{"formula": "PbSnSTe", "sg": "R3m", "case": "neutral Sn vacancy, 28-atom cell, from the pure elements", "xc": "DFT (PBEsol)", "remark": "doubtful: it includes the strain energy of another functional's geometry", "formation energy [eV]": 1.96}